First-principles data

one Hf atom on free-standing monolayer h-BN with a 21.8° tilt boundary of pentagons and heptagons, with N-N bonds / RPBE on r2SCAN+rVV10 geometries (remark: not checked against measurements; the highest hop lies on one face, not in the crossing; assumes that the spin changes freely) / activation energy for penetration of the sheet from its lowest-energy site 4.67 eV
one vanadium atom on free-standing monolayer 1H-MoSe₂ with oxygen in place of one selenium of the upper face / HSE06+rVV10 on r2SCAN+rVV10 geometries (remark: not checked against measurements; assumes that the spin changes freely; a lower state that displaces an atom of the sheet isn't counted) / activation energy for penetration of the sheet from its lowest-energy site 2.52 eV
one Ta atom on free-standing pristine monolayer 1H-MoS₂, at 2% biaxial tension / RPBE on r2SCAN+rVV10 geometries (remark: not checked against measurements; a lower state that displaces an atom of the sheet isn't counted) / activation energy for penetration of the sheet from its lowest-energy site 1.86 eV
one Nb atom on free-standing pristine monolayer 1T-PtS2 / r2SCAN+rVV10 (remark: not checked against measurements; at its deepest site the atom has taken the place of one Pt, which it pushed off) / activation energy for penetration of the sheet from its lowest-energy site 2.37 eV